{"compound": "PbCd3Se2Te2", "space_group": "Pm", "system": "neutral V_Te defect (next to 4 Cd), 32-atom cell, μ_i = μ_i(pure element)", "method": "hybrid DFT (HSE06)", "formation energy E_f [eV]": 3.11}
{"compound": "Ti3CuAl2", "space_group": "P2/m", "system": "neutral V_Al defect (site 1 of 3), 24-atom cell, μ_i = μ_i(pure element)", "method": "DFT (r2SCAN)", "formation energy E_f [eV]": 3.04}
{"compound": "HfNb4WC4", "space_group": "P-1", "system": "neutral C vacancy (next to 2 Hf, 3 Nb and 1 W), 30-atom cell, from the pure elements", "method": "DFT (r2SCAN)", "formation energy E_f [eV]": 1.79}
{"compound": "scheelite-type BaWO4", "space_group": "I41/a", "system": "neutral W vacancy, 24-atom cell, from the pure elements", "method": "DFT-PBEsol", "formation energy E_f [eV]": 17.32}
{"compound": "ReOF2", "system": "neutral O vacancy in a sheet, 32-atom cell, from the pure elements", "method": "BEEF-vdW", "remark": "doubtful: it includes the strain energy of another functional's geometry", "formation energy E_f [eV]": 3.64}
{"compound": "Mg2AgGeTe4", "space_group": "I-42m", "system": "neutral V_Ge defect, 32-atom cell, μ_i = μ_i(pure element)", "method": "DFT-PBEsol", "formation energy E_f [eV]": 0.55}
{"compound": "Mg2VO3", "space_group": "C2/m", "system": "neutral V-on-Mg antisite, 48-atom cell, from the pure elements", "method": "DFT-PBEsol", "formation energy E_f [eV]": 2.14}
{"compound": "La6As2P3Se", "space_group": "P-1", "system": "neutral H_i defect, 36-atom cell, μ_i = μ_i(pure element)", "method": "PET-OMat-S (machine-learned potential)", "formation energy E_f [eV]": 0.22}
{"compound": "In2GaAlAs4", "space_group": "P3m1", "system": "neutral In vacancy (site 2 of 2), 32-atom cell, from the pure elements", "method": "MACE-MPA-0 (machine-learned potential)", "formation energy E_f [eV]": 2.06}
{"compound": "Sc2PbHfO6", "space_group": "R3", "system": "neutral Hf_Pb defect, 40-atom cell, μ_i = μ_i(pure element)", "method": "DFT (r2SCAN)", "formation energy E_f [eV]": -1.21}
{"compound": "CrPO5", "space_group": "Cc", "system": "neutral V_O defect (site 2 of 5), 28-atom cell, μ_i = μ_i(pure element)", "method": "DFT-PBEsol", "formation energy E_f [eV]": 3.14}
{"compound": "CrNi3", "space_group": "P63/mmc", "system": "neutral Ni_Cr defect, supercell of 24 atoms, under nickel-rich conditions", "method": "DFT-PBEsol", "formation energy E_f [eV]": 0.00}
{"compound": "Sc4Ag2ZnAl", "space_group": "R-3m", "system": "neutral V_Ag defect, 32-atom cell, μ_i = μ_i(pure element)", "method": "SevenNet-l3i5 (machine-learned potential)", "formation energy E_f [eV]": 1.00}
{"compound": "ordered Sc0.875Ga0.125N", "space_group": "C2/m", "system": "neutral H_i defect, 32-atom cell, μ_i = μ_i(pure element)", "method": "DFT-PBEsol", "formation energy E_f [eV]": 0.54}
{"compound": "ZrAuInSn", "space_group": "Pmmm", "system": "neutral Zr_Sn defect, 32-atom cell, μ_i = μ_i(pure element)", "method": "MACE-MPA-0 (machine-learned potential)", "formation energy E_f [eV]": 0.08}
{"compound": "Ca2MgNi2", "space_group": "P4/mbm", "system": "neutral Mg vacancy, 30-atom cell, from the pure elements", "method": "DFT (LDA)", "remark": "doubtful: it includes the strain energy of another functional's geometry", "formation energy E_f [eV]": 1.66}
{"compound": "Ga2AlBAs4", "space_group": "P-42m", "system": "neutral As vacancy, 64-atom cell, from the pure elements", "method": "hybrid DFT (HSE06)", "remark": "doubtful: it includes the strain energy of another functional's geometry", "formation energy E_f [eV]": 3.21}
{"compound": "W5Mo7", "space_group": "P2/m", "system": "neutral V_W defect (site 4 of 4), supercell of 24 atoms, under molybdenum-rich conditions", "method": "mBEEF", "remark": "doubtful: it includes the strain energy of another functional's geometry", "formation energy E_f [eV]": 3.53}
{"compound": "Ba4Ag2Ga", "space_group": "R-3m", "system": "neutral V_Ba defect (5-fold site), 28-atom cell, μ_i = μ_i(pure element)", "method": "r²SCAN+SOC", "formation energy E_f [eV]": 1.44}
{"compound": "ReAgF6", "space_group": "R-3", "system": "neutral Ag_i defect, 32-atom cell, μ_i = μ_i(pure element)", "method": "DFT (r2SCAN)", "remark": "doubtful: it includes the strain energy of another functional's geometry", "formation energy E_f [eV]": 0.12}
{"compound": "Ba2Ti5O9", "space_group": "P4/mmm", "system": "neutral O vacancy (site 1 of 4), 32-atom cell, from the pure elements", "method": "DFT-PBEsol", "formation energy E_f [eV]": 6.80}
{"compound": "CaSn2Bi2", "space_group": "Cmcm", "system": "neutral V_Sn defect (site 1 of 2), 30-atom cell, μ_i = μ_i(pure element)", "method": "hybrid DFT (HSE06)", "remark": "doubtful: it includes the strain energy of another functional's geometry", "formation energy E_f [eV]": 0.47}
{"compound": "Ge5Si3C6", "space_group": "P1", "system": "neutral Si-on-C antisite (site 4 of 6), 28-atom cell, from the pure elements", "method": "DFT (LDA)", "remark": "doubtful: it includes the strain energy of another functional's geometry", "formation energy E_f [eV]": 0.83}
{"compound": "D03-ordered Fe3Al", "system": "neutral Al_Fe defect (next to 8 Fe), supercell of 32 atoms, under aluminum-rich conditions", "method": "BEEF-vdW", "remark": "doubtful: it includes the strain energy of another functional's geometry", "formation energy E_f [eV]": -0.39}
{"compound": "Li3BaTa4O12", "space_group": "Im-3", "system": "neutral Ta-on-Li antisite, 40-atom cell, from the pure elements", "method": "DFT-PBEsol", "formation energy E_f [eV]": 4.40}
{"compound": "Ti5Nb2C6N", "space_group": "P1", "system": "neutral V_Ti defect (site 5 of 5), 28-atom cell, μ_i = μ_i(pure element)", "method": "hybrid DFT (HSE06)", "remark": "doubtful: it includes the strain energy of another functional's geometry", "formation energy E_f [eV]": 7.42}
{"compound": "Ba4Au3Al", "space_group": "Pmm2", "system": "neutral Al_Au defect (site 2 of 3), 32-atom cell, μ_i = μ_i(pure element)", "method": "MACE-MPA-0 (machine-learned potential)", "formation energy E_f [eV]": 1.23}
{"compound": "ScPb2BiO6", "space_group": "P21/c", "system": "neutral Sc_Pb defect, 40-atom cell, μ_i = μ_i(pure element)", "method": "PET-MAD-S 1.6+D3(BJ) (machine-learned potential)", "formation energy E_f [eV]": -5.49}
{"compound": "CsRbTl2I4", "space_group": "P2/m", "system": "neutral V_Rb defect, 32-atom cell, μ_i = μ_i(pure element)", "method": "MACE-MPA-0 (machine-learned potential)", "formation energy E_f [eV]": 2.55}
{"compound": "La2Pt3AgSn4", "space_group": "P-4m2", "system": "neutral Pt vacancy (5-fold site), 30-atom cell, from the pure elements", "method": "hybrid DFT (HSE06)", "remark": "doubtful: it includes the strain energy of another functional's geometry", "formation energy E_f [eV]": 2.28}
{"compound": "GaBP2", "space_group": "P-4m2", "system": "neutral H_i defect, 32-atom cell, μ_i = μ_i(pure element)", "method": "PET-OMat-S (machine-learned potential)", "formation energy E_f [eV]": 1.05}
{"compound": "TmIr2", "space_group": "Fd-3m", "system": "neutral V_Tm defect, supercell of 24 atoms, under iridium-rich conditions", "method": "PET-OMat-S (machine-learned potential)", "formation energy E_f [eV]": 1.15}